Computed values

DFT-r2SCAN gives HCoSe2 (space group Cmcm, no. 63) (under an applied pressure of 10 GPa) a distance from hydrogen to the furthest atom in its first coordination sphere of 1.694 angstrom and a change in cell volume of -9.220 %.